Calculated properties

low-cristobalite SiO2 (101) facet terminated by single silanols at 4.9/nm², surface O atom (bonded to Si, and to Zr of the adsorbate; 0.2 Å below the adsorbate-free surface's top heavy atom) beside the adsorbed product of the step O-Zr(C5H5)(NMe2)2* + O3 → O-Zr(C5H5)(NMe2)(NMeCH2-OOOH)* (earlier: ZrCp(NMe2)3 binds at O-H and loses NMe2 as HNMe2), coverage 0.61 per nm² | r2SCAN ΔSCF on r2SCAN+rVV10 geometries (remark: its lab check passed, but had no case like this; the product may have lower forms) | core-level O 1s binding-energy shift (relative to the substrate's own line): -1.47 eV | initial-state part of the O 1s shift (relative to the substrate's own line): -0.63 eV
amorphous In2O3 with an amorphous HfO2 overlayer, O atom (bonded to 1 H at 0.96 Å and 2 In at 2.17 to 2.27 Å; bonded to the added H; 2.7 Å into the amorphous In2O3 from the interface) at an In vacancy with added 3 H (charge +6; 3.0 Å into the amorphous In2O3 from the interface) in a stack | PBEsol ΔSCF on HSE06 geometries (remark: atoms' shifts narrowly missed their lab check; one small model of the interface; includes a wider rearrangement of the stack; an unsure alignment) | core-level O 1s binding-energy shift (relative to the same atom without the defect): 2.33 eV | initial-state part of the O 1s shift (relative to the same atom without the defect): 1.20 eV | final-state (screening) part of the O 1s shift (relative to the same atom without the defect): 1.13 eV
amorphous SiO2 on amorphous InGaZnO4, O atom (bonded to 2 Ga at 1.83 Å with an angle of 139°; 2.9 Å from the defect's centre; 3.0 Å into the amorphous InGaZnO4 from the interface) at an O vacancy with 2 N in place of 2 O beside it (charge 0; 1.0 Å into the amorphous InGaZnO4 from the interface) in a stack | HSE06 ΔSCF (remark: atoms' shifts narrowly missed their lab check; one small model of the interface; includes a wider rearrangement of the stack) | core-level O 1s binding-energy shift (relative to the same atom without the defect): -0.42 eV
amorphous InGaZnO4 with an amorphous HfO2 overlayer, O atom (bonded to 3 Hf at 2.00 to 2.21 Å; 1.8 Å from the defect's centre; 1.8 Å into the amorphous HfO2 from the interface) at an O vacancy (charge +2; 1.8 Å into the amorphous HfO2 from the interface) in a stack | HSE06 ΔSCF (remark: atoms' shifts narrowly missed their lab check; one small model of the interface) | core-level O 1s binding-energy shift (relative to the same atom without the defect): 1.05 eV
hydroxylated (0001) surface of hexagonal La2O3 with 10.0 OH groups per nm², surface O atom (bonded to H and 3 La, and to Al of the adsorbate; 0.1 Å above the adsorbate-free surface's top heavy atom) beside the adsorbed product of the step O-H* + O-AlMeCl* → (O)2AlCl* + CH4 (earlier: AlMe2Cl monomer binds at O-H and loses Me as CH4), coverage 0.83 per nm² | HSE06 ΔSCF on r2SCAN+rVV10 geometries (remark: its lab check passed, but had no case like this; one of several forms of this termination; the surface is metastable, as it has a lower form; the substrate's O line converged slowly; the product may have lower forms; a little less sure, as it converged slowly) | core-level O 1s binding-energy shift (relative to the substrate's own line): 3.44 eV
a-InGaZnO (In:Ga:Zn = 5:1:3), O atom (neighbours Ga at 1.84 Å (which has 4 O), Zn at 1.94 Å (4 O), Zn at 2.20 Å (5 O), Zn at 2.40 Å (5 O); 3.26 Å from the defect) at an O vacancy (charge +2; the missing O was bonded to 2 In and 2 Zn; nearest metals Zn at 2.4 Å, In at 2.6 Å, Zn at 2.6 Å, In at 2.7 Å and In at 3.3 Å) | HSE06 ΔSCF on r2SCAN geometries (remark: not checked against measurements; a learned potential made the glass; includes a lasting rearrangement of the glass; without the cell's charged background, about 0.2 eV higher per unit of positive charge) | core-level O 1s binding-energy shift (relative to its element's mean in the defect-free film): -0.20 eV
alpha-alumina, complex of La on the Al site and F on the O site, charge +1, atom: O with 3 Al at 1.84 to 1.92 Å and 1 La at 2.47 Å, 2.5 Å from the defect | HSE06 ΔSCF on r2SCAN geometries (remark: such values missed their lab check) | core-level O 1s binding-energy shift (relative to the perfect crystal): -0.03 eV
amorphous Al2O3 on amorphous In3GaZn2O8, O atom (bonded to 1 Ga at 1.83 Å, 1 Zn at 1.84 Å and 1 In at 2.16 Å; 3.7 Å from the defect's centre; 1.8 Å into the amorphous In3GaZn2O8 from the interface) at an In vacancy with added H (charge 0; 1.7 Å into the amorphous In3GaZn2O8 from the interface) in a stack | PBEsol ΔSCF on HSE06 geometries (remark: atoms' shifts narrowly missed their lab check; one small model of the interface) | core-level O 1s binding-energy shift (relative to the same atom without the defect): -0.14 eV | initial-state part of the O 1s shift (relative to the same atom without the defect): -0.15 eV | final-state (screening) part of the O 1s shift (relative to the same atom without the defect): 0.01 eV
amorphous Al2O3 with an amorphous ZrO2 overlayer, O atom (bonded to 3 Zr at 2.01 to 2.19 Å; 2.5 Å from the defect's centre; 0.7 Å into the amorphous ZrO2 from the interface) at an O vacancy (charge 0; 1.9 Å into the amorphous ZrO2 from the interface) in a stack | r2SCAN ΔSCF on HSE06 geometries (remark: atoms' shifts narrowly missed their lab check; one small model of the interface) | core-level O 1s binding-energy shift (relative to the mean line inside the amorphous ZrO2 without the defect): 0.00 eV
a-InGaZnO4 obtained at a quenching rate of 270 K ps⁻¹, O atom (neighbours Zn at 1.88 Å (which has 4 O), Zn at 1.97 Å (3 O), Zn at 1.98 Å (4 O), Zn at 2.05 Å (4 O); 2.69 Å from the defect) at an O vacancy holding one H (charge -1; as H on metal; the missing O was bonded to 1 In, 1 Ga and 2 Zn; nearest metals Ga at 1.7 Å, Zn at 1.9 Å, In at 2.1 Å, Zn at 2.2 Å and Zn at 3.4 Å) | r2SCAN ΔSCF (remark: not checked against measurements; a learned potential made the glass; metals trap two of the electrons, and in HSE06 such forms are almost never as stable as charge +1; without the cell's charged background, about 0.2 eV higher per unit of positive charge) | core-level O 1s binding-energy shift (relative to its element's mean in the defect-free film): -0.08 eV
a-InGaZnO (In:Ga:Zn = 1:3:6), O atom (of a hydroxyl; neighbours Zn at 1.99 Å (which has 4 O), Zn at 2.01 Å (4 O), Zn at 2.04 Å (4 O); H at 0.971 Å; 0.97 Å from the defect) at interstitial H (charge +1; as a hydroxyl; nearest metals Zn at 2.5 Å, Zn at 2.5 Å, Zn at 2.6 Å, Ga at 3.1 Å and In at 3.6 Å) | LAK ΔSCF on r2SCAN geometries (remark: a learned potential made the glass; includes a lasting rearrangement of the glass; without the cell's charged background, about 0.2 eV higher per unit of positive charge) | core-level O 1s binding-energy shift (relative to its element's mean in the defect-free film): 2.16 eV
HfZrO4 (HZO) (Pc), complex of a Zr monovacancy and W on the Hf site, polar orthorhombic phase, Hf and Zr in alternate (001) planes, charge 0, atom: O with 1 O at 1.49 Å and 1 Hf at 2.11 Å, 1.7 Å from the defect | PBEsol ΔSCF on r2SCAN geometries (remark: such values missed their lab check) | core-level O 1s binding-energy shift (relative to the same site in the perfect crystal): 1.35 eV | core-level O 1s binding-energy shift (relative to the mean over O's sites in the perfect crystal): 1.12 eV
HfO2(-111) (monoclinic, fluorinated, F coverage 18.3 nm⁻²), O atom (bonded to H and C; donating an H bond to F) of intact adsorbed CF3COOH, coverage 0.76 per nm² | r2SCAN ΔSCF on r2SCAN+rVV10 geometries (remark: not checked against measurements; the surface is metastable, as it has a lower form; a bond of the surface opens) | core-level O 1s binding-energy shift (relative to O bonded to H and C in gaseous CF3COOH): -0.32 eV | initial-state part of the O 1s shift (relative to O bonded to H and C in gaseous CF3COOH): 1.16 eV | final-state (screening) part of the O 1s shift (relative to O bonded to H and C in gaseous CF3COOH): -1.48 eV
(001)Si/SiO2 structure (model no. 2), O atom (bonded to 2 Si at 1.64 to 1.65 Å with an angle of 163°; 3.8 Å from the defect's centre; 2.4 Å into the amorphous SiO2 from the other interface) at interstitial H (charge +1; 5.4 Å into the amorphous SiO2 from the interface) in a stack | r2SCAN ΔSCF on HSE06 geometries (remark: atoms' shifts narrowly missed their lab check; one small model of the interface) | core-level O 1s binding-energy shift (relative to the mean line inside the amorphous SiO2 without the defect): 0.74 eV
SiO2 on Si0.75Ge0.25(110) pseudomorphic to Si, O atom (bonded to 2 Si at 1.59 to 1.72 Å with an angle of 133°; 2.3 Å from the defect's centre; 1.2 Å into the amorphous SiO2 from the interface) at interstitial H (charge -1; 0.1 Å into the Si0.75Ge0.25 from the interface) in a stack | r2SCAN ΔSCF on HSE06 geometries (remark: atoms' shifts narrowly missed their lab check; one small model of the interface) | core-level O 1s binding-energy shift (relative to the mean line inside the amorphous SiO2 without the defect): -2.30 eV
amorphous HfO2 on amorphous Al2O3, O atom (bonded to 4 Hf at 2.06 to 2.51 Å; 2.6 Å from the defect's centre; 4.3 Å into the amorphous HfO2 from the interface) at an O vacancy (charge -2; spin moment 2 μB; 5.1 Å into the amorphous HfO2 from the interface) in a stack | r2SCAN ΔSCF on HSE06 geometries (remark: atoms' shifts narrowly missed their lab check; one small model of the interface; the mean of any spin-split line; includes a wider rearrangement of the stack) | core-level O 1s binding-energy shift (relative to the same atom without the defect): -0.33 eV